Simulation summary

Q: What does DFT-PBE give for HfZr4CN4 [R3m] (-3% biaxial strain in the (0001) plane)?
A: The D(E) averaged from about 0.2 eV below to about 0.2 eV above EF is 0.297 states/eV per atom, the E(ε) − E(0) is 33.44 meV atom⁻¹ and the average of the two in-plane principal stresses (tension taken as positive) is -15.16 GPa.

Q: What does PBE+D3(BJ) give for VSnSe4 [P-3m1, trigonal] (+2.25% biaxial strain in the (0001) plane)?
A: The V/N is 22.8 Å^3/atom.